Computed values

1. S_ad on RuAl(110) (mixed Al/Ru termination), 1.3 S atoms/nm², most stable site: rev-vdW-DF2 frequency ν of the softest of the three localized S modes with the host held fixed 128 1/cm, middle of the three vibrational frequencies of S (host atoms fixed) 252 1/cm, highest of the three vibrational frequencies of S (host atoms fixed) 323 1/cm
2. one sulfur atom introduced into the amorphous WSi2 structure, in one cell, at the most stable site, with nearby atoms W 2.34, W 2.40, W 2.40, Si 2.41 Å away: r²SCAN (remark: a most stable site has a host atom moved to another place, and a lower one may have been missed; a learned potential made the glass) frequency of the lowest of three localized S vibrations with the host held fixed 271 1/cm, S vibrational frequency (host atoms fixed, middle of three modes) 358 1/cm, highest of the three S vibrational frequencies with host atoms fixed 396 1/cm